{"compound": "ZrAu₂", "space_group": "I4/mmm", "method": "r²SCAN+rVV10", "formation enthalpy [eV atom⁻¹]": -0.64}
{"compound": "CuV2O6", "space_group": "P-1", "method": "DFT-HSE06", "formation enthalpy [eV atom⁻¹]": -2.03}
{"compound": "Zn₂SnSiAs₄", "space_group": "I4̄", "method": "HSEsol", "formation enthalpy [eV atom⁻¹]": -0.26}
{"compound": "Sc₁₂Cu₅In", "space_group": "Immm", "method": "DFT-r2SCAN", "formation enthalpy [eV atom⁻¹]": -0.23}
{"compound": "Tl₂MoF₅", "space_group": "C2/c", "method": "r²SCAN+U", "formation enthalpy [eV atom⁻¹]": -2.40}
{"compound": "FeNiCuGe2", "space_group": "Pmma", "method": "DFT-r2SCAN", "formation enthalpy [eV atom⁻¹]": -0.09}
{"compound": "Rb₃SbSe₃", "space_group": "P2₁3", "method": "r²SCAN+rVV10", "formation enthalpy [eV atom⁻¹]": -1.13}
{"compound": "Ag₂CdSiTe₂Se₂", "space_group": "Fmm2", "method": "r²SCAN+rVV10", "formation enthalpy [eV atom⁻¹]": -0.28}